Simulation summary

## HfPb₂GeO₈ (Pmmm)
PBEsol results
remark: doubtful: the gap is so narrow that the bands may be crossed or inverted
computed lowest direct band-gap energy E_dir: 0.400 eV